[PBE0-D3(BJ) on r²SCAN+rVV10 geometries] HfSiO4 in non-crystalline form, reaction Hf-O + H2S → Hf-SH + H-O of one molecule with one Hf-O bond, for one 1.97 Å Hf–O bond selected for low product energy, attacked Hf coordinated by 6 O, leaving O by 2 Hf, Hf–O–Hf angle 107° (remark: barely checked against measurements; a learned potential made the glass; other bonds change too; probably about 0.2 eV too low, to judge by coupled cluster on molecules; the search is unsure in glasses with a metal; includes the molecule's move from another atom, where it may react more easily; the attacked bond doesn't fully break): activation barrier (from the molecule's lowest state beside the bond) = 0.92 eV
[LAK on r²SCAN geometries] amorphous In-Ga-Zn-O (In:Ga:Zn = 3:1:1), Zn atom (bonded to 5 O; 2.95 Å from the defect) at interstitial H (charge -1; as a hydroxyl; nearest metals Zn at 2.5 Å, In at 2.6 Å, In at 2.6 Å, Ga at 2.6 Å and In at 2.9 Å) (remark: such values missed their lab check; a learned potential made the glass; metals trap two of the electrons, and in HSE06 such forms are almost never as stable as charge +1; includes a lasting rearrangement of the glass): quadrupole coupling C_Q of ⁶⁷Zn = -22.7 MHz
[RPBE] Y-doped Σ9 (114)[1-10] symmetric tilt grain boundary in bcc Mo, one segregated atom for every 0.84 nm² of boundary (remark: only its sign in r2SCAN was checked against measurements): Rice-Wang change in the work of separation per solute atom (negative if embrittling) (solute left where the cleavage finds it) = -0.60 eV
[PBEsol (partly with r²SCAN force constants) + T-matrix] silicon (Si), C_i, +1 charge state with 1 unpaired e⁻ (remark: not checked against measurements; leaves out scattering by the defect's spin or reorientation; from a small supercell, whose images affect the defect strongly): lowest resonant phonon-scattering frequency (sharp or broad, from the scattering phase shifts) = 2.3 THz
[hybrid DFT (HSE06)] wurtzite GaN [P63mc], As on N's site next to Cd on Ga's site, charge 0, spin 1/2, about Cs symmetry, nucleus: Ga with 4 N at 1.93 to 1.95 Å, 4.93 Å from the atom with the most spin, mean of 2 alike (remark: the isotropic part lacks core polarization): principal ⁶⁹Ga hyperfine value (smallest in size) = 11.6 MHz, principal ⁶⁹Ga hyperfine value (middle in size) = 11.8 MHz, principal ⁶⁹Ga hyperfine value (largest in size) = 18.7 MHz
[r²SCAN+rVV10] clean α-Al2O3(0001), Co atom (in C11H10Co2O5; bonded to 4 C and Co, and to O of the surface) of the adsorbed product of the step CCTBA → CO* + C11H10Co2O5* (CCTBA dissociates at its Co-C bond), θ = 0.73 nm⁻² (remark: the product may have lower forms): shortest bond length Co-C = 1.74 Å, longest bond length Co-C = 1.94 Å, bond length Co-Co = 2.52 Å, bond length Co-O (to the surface) = 2.18 Å, height above the adsorbate-free surface's top heavy atom = 2.1 Å
[hybrid DFT (HSE06)] an In vacancy near the interface of Al2O3 on In-terminated InP(001), 1.2 Å into the InP from interface 1, the upper cation-terminated (001) face of InP against Al2O3, at a site bonded to 2 O + 2 P (remark: one site in one model; shallow levels aren't counted; the defect moves or rebonds away from this site; includes a wider rearrangement of the stack; a charge may be bound only by the small cell): stable charge with the Fermi level at the VBM of InP = 3 e, stable charge with the Fermi level at the CBM of InP = -1 e
[r²SCAN+rVV10] bare Ta(110) slab, surface Ta atom (bonded to 10 Ta, and to 2 N of the adsorbate; 0.1 Å below the adsorbate-free surface's top heavy atom; one of 2 alike) beside reacted N2O (split into N2 (on Ta) and O (on Ta)), θ = 0.81 nm⁻² (remark: other products may be lower): shortest bond length Ta-Ta = 2.74 Å, longest bond length Ta-Ta = 3.30 Å, shortest bond length Ta-N (to the adsorbate) = 2.13 Å, longest bond length Ta-N (to the adsorbate) = 2.17 Å
[r²SCAN-D4/SMD//B3LYP-D4] Ge(SiH3)2(OH)-H + HO2⁻ reaction (Ge-H oxidation in water, cluster model of SiGe), microsolvated by 3 additional waters, 1 mol/L etchant, concerted oxidation (remark: this method missed its lab check; ωB97M-V's barriers for Ge and SiGe are far above those from measured etch rates): Gibbs energy barrier at 25 °C (largest rise from the reactants or any minimum reached first) = 62.3 kJ/mol, log10 of the Eyring rate per bond in s⁻¹ (25 °C, 1 mol/L of etchant) = 1.9
[PBE0-D3(BJ)/SMD//B3LYP-D4] hydrolysis of the Si–N bond in the silicon nitride cluster model SiF3-NHSiH3 by water in aqueous solution, no added explicit waters, c(etchant) = 1 mol dm⁻³, via an associative pathway (remark: this method missed its lab check): Gibbs energy of the reactant complex relative to the separated reactants (25 °C) = 17.8 kJ/mol, Gibbs energy of the first transition state relative to the separated reactants (Si-O forms and H transfer, 25 °C) = 98.0 kJ/mol, Gibbs energy of the intermediate relative to the separated reactants (adduct, 25 °C) = -22.8 kJ/mol, Gibbs energy of the second transition state relative to the separated reactants (Si-N breaks, 25 °C) = -4.1 kJ/mol, Gibbs energy of the product complex relative to the separated reactants (25 °C) = -21.0 kJ/mol
[PBE0-D3(BJ) on r²SCAN+rVV10 geometries] GeSe in non-crystalline form, reaction Ge-Se + NH3 → Ge-NH2 + H-Se of one molecule with one Ge-Se bond, for one 2.51 Å Ge–Se bond selected for low product energy, attacked Ge coordinated by 3 Se, leaving Se by 2 Ge, Ge–Se–Ge angle 101° (remark: a learned potential made the glass; the attacked bond doesn't fully break): calculated gap of the cell at Γ (at the transition state) = 2.00 eV, calculated gap of the cell at Γ (in the product) = 1.73 eV
[r²SCAN+rVV10//rev-vdW-DF2] elementary step SiH3CH3* → SiH2CH3* + H* on NiSi2(111) (Si termination) with PF3 pre-adsorbed at 1.7 per nm², cell cross-section 1.15 nm^2 (remark: the same calculation in rev-vdW-DF2 missed its lab check on clean surfaces' barriers): activation barrier from the adsorbed reactant = 0.75 eV, energy of the transition state relative to the gas-phase reactant = 0.44 eV, energy of the transition state less that on the clean surface, both relative to the gas = 0.04 eV
[PBEsol ΔSCF on r²SCAN+rVV10 geometries] AlN(10-10) with one NH2 adsorbed at each top-layer Al site and one H at each top-layer N site, C atom (bonded to 3 H and Al; C-Al 1.97 Å) of intact adsorbed AlMe2Cl, θ = 1.08 nm⁻² (remark: its lab check passed, but had no case like this): core-level C 1s binding energy (from the vacuum level of the adsorbate-free surface, calibrated to one measured line) = 287.63 eV
[transition-state theory on r²SCAN+rVV10] a-Si3N4 with 4.3 NH2/nm² and 4.3 NH/nm², etch step (*N)2SiF2 + HF(g) + H2O(g) → (*N)SiF3 + *NH + H2O(g) (HF breaking the Si-N back bond, with H2O as the proton's relay; once the site has reacted with 1 HF), cleavage of the 1.71 Å bond of the Si initially coordinated by F at 1.59 and 1.60 Å and N at 1.71 and 1.73 Å, cell area 1.16 nm² (remark: this method missed its lab check on barriers; a proton is already shared or passed in the adsorbed state; its edge-sharing tetrahedra may be unusually reactive; one patch of a glass that a learned potential made; one site of one small amorphous model; the surface is metastable, as it has a lower form): log10 of the rate constant of crossing the barrier in s⁻¹ (from the adsorbed state, 25 °C) = -9.8, log10 of the rate constant of crossing the barrier in s⁻¹ (from the adsorbed state, 250 °C) = -0.2, log10 of the rate constant of crossing the barrier in s⁻¹ (from the adsorbed state, 600 °C) = 4.9
[r²SCAN+rVV10 on r²SCAN geometries] Si0.5Ge0.5(100)-(2×1) with one H per dimer atom plus 3.3 additional O per nm², recoil ejection of SiO2 from the surface, SiO2 with its bridging ligands kicked collectively along the outward normal, 1 Si–Ge + 1 Si–O + 2 O–Si bonds to the surface, Si depth 2.69 Å below the top atom, cell area 1.22 nm², 0 K (remark: not checked against measurements): frozen-atom removal energy (to take neutral SiO2 far away with every atom frozen) = 13.56 eV
[hybrid DFT (HSE06)] monoclinic hafnium oxide [P2_1/c], Sc_Hf–F_O center, charge +1, spin 1/2, on the O site with 3 Hf at a mean 2.08 Å, about C1 symmetry, nucleus: Sc with 6 O at 2.09 to 2.21 Å and 1 F at 2.19 Å, part of the defect, 2.16 Å from the atom with the most spin (remark: transition-metal guests' couplings missed their lab check): isotropic ⁴⁵Sc hyperfine coupling a = -11.9 MHz, axial ⁴⁵Sc hyperfine coupling b (A∥ = a + 2b) = 0.31 MHz
[ωB97X-D3(BJ)] gas-phase ligand exchange WH2Cp2 + SiH3N(CH3)2 → WH(N(CH3)2)Cp2 + SiH4: W-N distance (new bond in the first product) = 2.06 Å, W-N Mayer bond order (new bond in the first product) = 0.94, Hirshfeld charge on the W in the first product = 0.32 e, Si-H distance (new bond in the second product) = 1.48 Å, Si-H Mayer bond order (new bond in the second product) = 0.96, Hirshfeld charge on the Si in the second product = 0.29 e
[DFT (r2SCAN)] amorphous In-Ga-Zn-O (In:Ga:Zn = 2:1:2), O atom (bonded to 1 In and 2 Ga; to 2 In and 2 Ga without the defect; 2.84 Å from the defect) at an O vacancy (charge +2; the missing O was bonded to 2 In and 1 Zn; nearest metals In at 2.3 Å, Zn at 2.6 Å, Zn at 2.8 Å, In at 2.9 Å and Zn at 3.2 Å) (remark: not checked against measurements; a learned potential made the glass; without the cell's charged background, about 0.2 eV higher per unit of positive charge; with the core hole its sign may differ): initial-state O 1s binding-energy shift (relative to its element's mean in the defect-free film) = 1.05 eV, initial-state O 1s binding-energy shift (relative to the same atom without the defect) = 0.26 eV
[r²SCAN with half a core hole] amorphous Ga-Zn mixed oxide with a molar Ga-to-Zn ratio of 2:1, O atom (of a hydroxyl; neighbours Zn at 1.98 Å (which has 4 O), Ga at 2.03 Å (5 O); H at 0.968 Å; 0.97 Å from the defect) at interstitial H (charge +1; as a hydroxyl; nearest metals Zn at 2.3 Å, Ga at 2.4 Å, Zn at 2.8 Å, Ga at 3.0 Å and Ga at 3.1 Å), 1 eV broadening, energies calibrated against the measured ZnO peak (remark: not checked against measurements; a learned potential made the glass): peak cross-section of the O K-edge absorption (1st of 3 peaks) = 1.27 Mb, peak cross-section of the O K-edge absorption (2nd of 3 peaks) = 1.19 Mb, peak cross-section of the O K-edge absorption (3rd of 3 peaks) = 0.77 Mb
[harmonic transition-state theory on RPBE//rev-vdW-DF2] bond-breaking step that turns adsorbed CH3C(CH)C(CH)CH3 into adsorbed CH3C(C)C(CH)CH3 plus hydrogen adatom on Al/Ru-terminated RuAl(110): log10 of the forward rate constant in s⁻¹ (200 °C) = 12.6, log10 of the forward rate constant in s⁻¹ (300 °C) = 12.7, log10 of the forward rate constant in s⁻¹ (400 °C) = 12.8, log10 of the backward rate constant in s⁻¹ (300 °C, per site at unit coverages) = 8.2
[LAK on r²SCAN geometries] amorphous Ga-Zn mixed oxide with a molar Ga-to-Zn ratio of 5:1, Ga atom (bonded to 4 O at 1.80 to 1.92 Å), undefected host, quenched structure no. 5 (remark: such values missed their lab check; a learned potential made the glass): quadrupole coupling C_Q of ⁷¹Ga = 18.6 MHz
[RPBE on rescaled r²SCAN geometries] tetragonal niobium phosphide (NbP) [I4_1md], unsupported Ø 1.58 nm nanowire with [110] axial orientation, made, 58 atoms/cell, cell formula Nb29P29 (remark: this method missed its lab check on elements' work functions; partly reconstructed from the ideal cut): work function = 4.00 eV
[r²SCAN+rVV10] trimethylsilylated α-cristobalite SiO2(101) (2.4 OSiMe3/nm², 2.4 OH/nm²), band of the antisymmetric deformation of CH3 bonded to Si (6 modes per cell) at the reacting site before the step O-H* + HfCl4 → O-HfCl3* + HCl, supercell cross-section 1.6 nm² (remark: such values missed their lab check in r2SCAN+rVV10; one of several forms of this termination): harmonic wavenumber of the band's lowest mode = 1433 cm-1, harmonic wavenumber of the band's highest mode = 1455 cm-1
[r²SCAN on HSE06 geometries] tetragonal strontium titanate [I4/mcm], Os_Ti, charge 0, spin 1, about C1 symmetry, nucleus: Ti with 6 O at 1.89 to 2.02 Å, 3.94 Å from the atom with the most spin (remark: not checked against measurements; some of the distortion may be the host's own): quadrupole coupling eQVzz/h of ⁴⁷Ti = 8.80 MHz